Simulation summary

Crystal & Space group & Theory & Remark & Result \\
\hline
NdSc(BO$_{3}$)$_{2}$ & R$\bar{3}$ & HSE06 & 4f levels left out & theoretical smallest direct gap 6.46 eV \\
Bi$_{14}$Mo$_{5}$O$_{36}$ & C2 & HSE06 & - & theoretical smallest direct gap 3.66 eV \\
HfSnN$_{2}$ & R3m & HSE06 & - & theoretical smallest direct gap 2.33 eV; theoretical fundamental gap including spin–orbit effects 1.50 eV \\
lithium hexafluoroaurate & R$\bar{3}$ & HSE06 & - & theoretical smallest direct gap 4.30 eV; theoretical fundamental gap including spin–orbit effects 4.28 eV \\